Computed values

With r²SCAN, we obtain for an O atom (bonded to 3 Ga and 1 Zn; 3.91 Å from the defect) at interstitial H (charge -1; as a hydroxyl; nearest metals Zn at 2.4 Å, Zn at 2.5 Å, Zn at 2.6 Å, Zn at 2.8 Å and Ga at 2.8 Å) in amorphous gallium zinc oxide with an atomic Ga:Zn ratio of 2:1 (remark: not checked against measurements; a learned potential made the glass; metals trap two of the electrons, and in HSE06 such forms are almost never as stable as charge +1; includes a lasting rearrangement of the glass; without the cell's charged background, about 0.2 eV higher per unit of positive charge; with the core hole its sign may differ) an initial-state O 1s core-level shift (CLS) from the mean O binding energy in the defect-free film of 0.16 eV and an initial-state chemical shift of the O 1s XPS binding energy from the same atom's defect-free value of 0.09 eV.
Calculations on interstitial nitrogen in m-hafnia (charge +1, C1 symmetry, local vibrational mode: the only one) with HSE06 at r2SCAN's lattice (remark: its lab check passed, but had no case like this) yield a harmonic wavenumber ν̃ of 945 cm-1.